YNi2CuGa4 [R-3m], (10-10) surface, 4.7 Å film | DFT (PBEsol) | density of states N(E) averaged over approximately E_F ± 0.2 eV 0.417 states/eV per atom